Calculated properties

When double perovskite barium nickel tungstate (temperature: 300, mass of: Ba, mass: 40.0) is calculated with Boltzmann equation in the hybrid HSE06, with Ba's mass set to 40 (remark: without scattering by spins), the lattice thermal conductivity along the b axis at 300 K from the Boltzmann transport equation in HSE06 with the atomic mass of one element changed is 6.57 W m⁻¹ K⁻¹ and the κ<sub>ph</sub> parallel to c at 300 K from the Peierls–Boltzmann equation at the HSE06 level, with one element assigned a different mass is 6.57 W m⁻¹ K⁻¹.